Calculated properties

We ran r2SCAN on HSE06 geometries on F on O's site next to Lu on Hf's site in monoclinic HfO2 [P21/c] (charge -1, spin 1/2, on the O site with 3 Hf at a mean 2.08 Å, about C1 symmetry, nucleus: Lu with 6 O at 2.14 to 2.32 Å and 1 F at 2.23 Å, part of the defect, 4.22 Å from the atom with the most spin) (remark: the isotropic part lacks core polarization) and found that its isotropic ¹⁷⁵Lu hyperfine coupling a is -0.23 MHz and its anisotropic ¹⁷⁵Lu hyperfine constant b (A∥ = a + 2b) is 0.17 MHz.
When the point defect Tc_Si in low quartz (silicon dioxide) (net magnetization 2 μB (q = +1), 1 μB (q = 0)) is calculated with r2SCAN (remark: the spin is unsure; such energies were too low in their lab check), the classical (Franck-Condon) emission energy for radiative electron capture at charge +1 is 2.59 eV, the optical ionization energy (vertical) for electron detrapping from charge 0 is 4.95 eV, the vertical PL energy, valence band hole captured by the defect at q = 0 is 1.66 eV and the Franck-Condon photoionization energy for hole release from charge +1 is 4.01 eV.